First-principles data

MgTa2Ru3 [P-3m1] by r2SCAN -> theoretical E_gap 0.00 eV
Tl6SnBr8 [R-3] by HSE06 -> theoretical E_gap 3.24 eV
Cu16Zn8TiSi7S32 [Cm], spin-paired calculation by r2SCANh -> theoretical E_gap 1.92 eV
NaNdPdO3 [C2/m] by HSE06 (remark: 4f levels left out) -> theoretical E_gap 2.23 eV
Tl5Re6Se8Cl7 [R3c] by HSE06 -> theoretical E_gap 2.81 eV
ordered K0.5Li0.5BiS2 [R-3m] by HSE06 -> theoretical E_gap 2.11 eV
NpPt2Zn4 [P4_2/mnm] by r2SCAN -> theoretical E_gap 0.00 eV
TcHg8As7P8 [P1] by r2SCAN+rVV10 -> theoretical E_gap 0.00 eV
ordered GaTa0.125Nb0.875O4 [Cm] by r2SCANh -> theoretical E_gap 4.97 eV
Mg5CdS6 [P31m] by r2SCAN -> theoretical E_gap 3.61 eV
Ga3O3N [R-3m], start: r²SCAN by GW (G0W0 from r2SCAN) -> theoretical E_gap 3.93 eV
ordered Hg0.75Zn0.25S [P-43m] by HSE06 with spin-orbit coupling -> theoretical E_gap 1.04 eV